DFT results

Within HISS, the N-for-O substitution in amorphous Ga-Zn oxide with 1 Ga to every 1 Zn (O site, d(Ga–O) = 1.86, 1.87 Å and d(Zn–O) = 1.93 Å in the defect-free cell) (remark: a learned potential made the glass; not checked against measurements, and a related check on crystals missed; one site in one model) is found to have a transition level (+1/-1) below Ec of 2.10 eV and a transition level (+1/-1) above Ev of 1.97 eV.